Computed values

* Sb4Se3 [R-3m, rhombohedral], +2% strain along the [1-100] axis, no transverse cell relaxation: DFT-LDA strain energy 3.066 meV/atom, uniaxial stress (tension positive) 1.864 GPa
* β-gallium monosulfide, uniaxial [0001] strain of +2.25%: r²SCAN+D4 strain energy 1.232 meV/atom, uniaxial stress (tension positive) 0.750 GPa
* CdI2-type hafnium(IV) selenide, +1.5% biaxial strain in (0001), no Poisson relaxation: DFT-LDA strain energy 3.857 meV/atom, mean in-plane normal stress in the tension-positive convention 2.143 GPa
* Sc4PSe3 [Pm-3m], +2% biaxial strain in the (111) plane: WC strain energy 6.678 meV/atom, mean in-plane normal stress in the tension-positive convention 2.774 GPa
* CdCN2 [R-3m], +0.5% biaxial strain in the (0001) plane: r²SCAN strain energy 0.281 meV/atom, mean in-plane normal stress in the tension-positive convention 0.671 GPa
* Be2SSe [P-4m2, tetragonal], +2% biaxial strain parallel to (100): SCAN strain energy 7.240 meV/atom, mean in-plane normal stress in the tension-positive convention 3.875 GPa
* beta-Al2TiO5 [Cmcm], +0.75% biaxial strain in the (100) plane: r²SCAN strain energy 1.003 meV/atom, mean in-plane normal stress in the tension-positive convention 2.075 GPa
* zinc-blende indium mononitride, -4.5% biaxial strain in (110), no Poisson relaxation: vdW-DF3-opt1 strain energy 67.98 meV/atom, mean in-plane normal stress in the tension-positive convention -16.52 GPa
* Ag2ZnSnS4 (AZTS) [I-42m, tetragonal], +1% biaxial strain parallel to (110): vdW-DF3-opt1 strain energy 1.012 meV/atom, mean in-plane normal stress in the tension-positive convention 1.008 GPa
* MgLaCu2 [Fm-3m], +3.6% biaxial strain in the (111) plane, other dimensions held: r²SCAN (remark: doubtful) strain energy 16.62 meV/atom
* SiGe [P-3m1], +1.5% biaxial strain in the (0001) plane: Tersoff (force field) strain energy 5.833 meV/atom, mean in-plane normal stress in the tension-positive convention 2.866 GPa
* η-AuSn4 [Ccce, orthorhombic], +1.6% biaxial strain parallel to (010): SevenNet-l3i5 (machine-learned potential) strain energy 1.245 meV/atom, mean in-plane normal stress in the tension-positive convention 0.468 GPa
* Hg2Zn3S2Te3 [R3m], +0.5% biaxial strain in the (10-10) plane: Stillinger-Weber (force field) strain energy 0.392 meV/atom, mean in-plane normal stress in the tension-positive convention 0.469 GPa
* chalcopyrite-type zinc tin antimonide, +3.6% biaxial strain parallel to (001): GGA-PBEsol strain energy 15.46 meV/atom, mean in-plane normal stress in the tension-positive convention 2.167 GPa
* MgZn2O3 [I4/mmm, tetragonal], +2.25% biaxial strain in (001), no Poisson relaxation: WC strain energy 11.51 meV/atom, mean in-plane normal stress in the tension-positive convention 7.912 GPa
* alpha-silver gallate, uniaxial [11-20] strain of +1%: PET-OMAD-S (machine-learned potential) strain energy 0.685 meV/atom, uniaxial stress (tension positive) 1.845 GPa
* NbRhGe [F-43m, cubic], uniaxial [110] strain of +1.5%: MS0 strain energy 2.542 meV/atom, uniaxial stress (tension positive) 3.222 GPa
* CuInTe2 [I-42d], -2% uniaxial strain along [100]: r²SCAN+SOC strain energy 1.374 meV/atom, uniaxial stress (tension positive) -0.709 GPa
* 4H-Ge [P63/mmc], -2.4% uniaxial strain along [11-20]: PET-OMat-S (machine-learned potential) strain energy 4.926 meV/atom, uniaxial stress (tension positive) -2.752 GPa
* Ge3Se4O2 [P1], +2.4% biaxial strain in the (010) plane: r²SCAN strain energy 5.497 meV/atom, mean in-plane normal stress in the tension-positive convention 1.536 GPa
* Zr3Ti6CN2 [C2/m], +2.4% biaxial strain in the (001) plane: PET-MAD-S 1.6 (machine-learned potential) strain energy 14.29 meV/atom, mean in-plane normal stress in the tension-positive convention 6.049 GPa
* HgZn3Se2Te2 [P3m1, trigonal], uniaxial [11-20] strain of -1.5%: r²SCAN strain energy 1.169 meV/atom, uniaxial stress (tension positive) -0.900 GPa
* CdIn2GeSbAs3 [Cm, monoclinic], +1.5% strain along the [010] axis, no transverse cell relaxation: r²SCAN strain energy 1.864 meV/atom, uniaxial stress (tension positive) 1.379 GPa
* SrHfO3 (strontium hafnium oxide) [R-3, rhombohedral], +2% biaxial strain parallel to (0001): PET-OMAD-S (machine-learned potential) strain energy 10.38 meV/atom, mean in-plane normal stress in the tension-positive convention 5.736 GPa